At the r²SCAN+rVV10 with HSE06 band edges level, P-6m2 WC (10-10) deposited on P2₁/c SrBiO₃ (010) (remark: this method failed a lab check: a barrier's change between two metals on one substrate) shows a Schottky barrier to the conduction band of 0.164 eV and a Schottky barrier to the valence band of 0.926 eV.

At the r²SCAN+rVV10 with HSE06 band edges level, 1L-α-In₂Se₃ (octahedral In down) in contact with Mo (110) (remark: the sheet didn't stay whole; this method failed a lab check: a barrier's change between two contacts, against spectra) shows a Schottky barrier to the conduction band of 0.168 eV and a Schottky barrier to the valence band of 1.37 eV.

At the r²SCAN+rVV10 with HSE06 band edges level, P6₃/mmc Re (10-11) deposited on Ia-3 Sc₂O₃ (110) (remark: this method failed a lab check: a barrier's change between two metals on one substrate) shows a Schottky barrier to the conduction band of 1.67 eV and a Schottky barrier to the valence band of 4.02 eV.

According to r²SCAN+rVV10 with HSE06 band edges, Fm-3m ZrN(100) on P42/mnm TiO2(100) (remark: this method failed a lab check: a barrier's change between two metals on one substrate) has a Schottky barrier to the conduction band of 0.474 eV and a Schottky barrier to the valence band of 2.90 eV.

At the r²SCAN with HSE06 band edges level, AlP (110) contacted by Sr (remark: this method failed a lab check: a barrier's change between two contacts on one III–V crystal; this method failed a lab check: a barrier's change between two nitrides or other such compounds on Si or Ge) shows a Schottky barrier to the conduction band of 0.303 eV and a Schottky barrier to the valence band of 1.96 eV.

At the r²SCAN+rVV10 with HSE06 band edges level, monolayer antimonene on In(101) (remark: this method failed a lab check: a barrier's change between two contacts, against spectra) shows a Schottky barrier to the conduction band of 0.571 eV and a Schottky barrier to the valence band of 0.898 eV.

According to r²SCAN+rVV10 with HSE06 band edges, Fm-3m Al (100) deposited on P4/nmm BaHfN₂ (001) (remark: this method failed a lab check: a barrier's change between two metals on one substrate) has a Schottky barrier to the conduction band of 1.64 eV and a Schottky barrier to the valence band of 0.502 eV.

According to r²SCAN+rVV10 with HSE06 band edges, Fm-3m Ca (110) deposited on Fm-3m LiBr (110), fit 3 (remark: this method failed a lab check: a barrier's change between two metals on one substrate) has a Schottky barrier to the conduction band of 1.46 eV and a Schottky barrier to the valence band of 4.67 eV.

At the r²SCAN+rVV10 with HSE06 band edges level, R-3m Bi(01-12) on P-3m1 Ba5Nb4O15(0001) (remark: this method failed a lab check: a barrier's change between two metals on one substrate) shows a Schottky barrier to the conduction band of 1.33 eV and a Schottky barrier to the valence band of 2.78 eV.

According to r²SCAN+rVV10 with HSE06 band edges, Fm-3m Ag (111) deposited on P-3m1 BaMg₂Sb₂ (0001) (remark: this method failed a lab check: a barrier's change between two metals on one substrate) has a Schottky barrier to the conduction band of 0.412 eV and a Schottky barrier to the valence band of 0.754 eV.

According to r²SCAN with HSE06 band edges, CoAl on AlGaAs2(110) (remark: this method failed a lab check: a barrier's change between two contacts on one III–V crystal; this method failed a lab check: a barrier's change between two nitrides or other such compounds on Si or Ge) has a Schottky barrier to the conduction band of 0.655 eV and a Schottky barrier to the valence band of 1.08 eV.

At the r²SCAN with HSE06 band edges level, AlP (110) contacted by Au (remark: this method failed a lab check: a barrier's change between two contacts on one III–V crystal; this method failed a lab check: a barrier's change between two nitrides or other such compounds on Si or Ge) shows a Schottky barrier to the conduction band of 1.00 eV and a Schottky barrier to the valence band of 1.26 eV.

According to r²SCAN+rVV10 with HSE06 band edges, P6₃/mmc C (0001) deposited on Cccm SrGa₂Te₄ (110), fit 2 (remark: this method failed a lab check: a barrier's change between two metals on one substrate) has a Schottky barrier to the conduction band of -0.0394 eV and a Schottky barrier to the valence band of 0.886 eV.

According to r²SCAN+rVV10 with HSE06 band edges, Ta(110) on BaO(001) (rock salt structure) has a Schottky barrier to the conduction band of -0.352 eV.

At the r²SCAN+rVV10 with HSE06 band edges level, Fm-3m ThSe (100) deposited on P2₁/c Pb₂O₃ (10-1) (remark: this method failed a lab check: a barrier's change between two metals on one substrate) shows a Schottky barrier to the conduction band of 0.103 eV and a Schottky barrier to the valence band of 1.88 eV.

According to r²SCAN with HSE06 band edges, AlGaSb₂ (001) contacted by TiGe₂ (remark: this method failed a lab check: a barrier's change between two contacts on one III–V crystal; this method failed a lab check: a barrier's change between two nitrides or other such compounds on Si or Ge) has a Schottky barrier to the conduction band of 0.430 eV and a Schottky barrier to the valence band of 0.418 eV.

According to r²SCAN+rVV10 with HSE06 band edges, Pd (001) in contact with β-gallia-type Al₂O₃ (100) has a Schottky barrier to the conduction band of 3.11 eV.

According to r²SCAN+rVV10 with HSE06 band edges, Pm-3m ScPt (110) deposited on Fd-3m MgAl₂O₄ (110) (remark: this method failed a lab check: a barrier's change between two metals on one substrate) has a Schottky barrier to the conduction band of 2.90 eV and a Schottky barrier to the valence band of 4.37 eV.

According to r²SCAN+rVV10 with HSE06 band edges, Fm-3m Ni(110) on Pnma SrY2O4(001) (remark: this method failed a lab check: a barrier's change between two metals on one substrate) has a Schottky barrier to the conduction band of 2.04 eV and a Schottky barrier to the valence band of 3.26 eV.

At the r²SCAN with HSE06 band edges level, CdS (10-10) contacted by Zr₅Si₃ (remark: this method failed a lab check: a barrier's change between two contacts on one III–V crystal; this method failed a lab check: a barrier's change between two nitrides or other such compounds on Si or Ge) shows a Schottky barrier to the conduction band of 0.194 eV and a Schottky barrier to the valence band of 1.97 eV.

According to r²SCAN+rVV10 with HSE06 band edges, Mg(0001) on KBr(001) (rock salt structure) has a Schottky barrier to the conduction band of 2.24 eV.

According to r²SCAN+rVV10 with HSE06 band edges, Fm-3m Cu (110) deposited on P6₃/mmc MnTe (10-12) (remark: this method failed a lab check: a barrier's change between two metals on one substrate) has a Schottky barrier to the conduction band of 0.588 eV and a Schottky barrier to the valence band of 0.477 eV.

According to r²SCAN+rVV10 with HSE06 band edges, R3m NiS(10-11) on Cmcm Ta3N5(110) (remark: this method failed a lab check: a barrier's change between two metals on one substrate) has a Schottky barrier to the conduction band of 0.473 eV and a Schottky barrier to the valence band of 1.76 eV.

At the r²SCAN+rVV10 with HSE06 band edges level, I41md NbP(001) on F-43m ZnSe(110) (remark: this method failed a lab check: a barrier's change between two metals on one substrate) shows a Schottky barrier to the conduction band of 0.790 eV and a Schottky barrier to the valence band of 1.55 eV.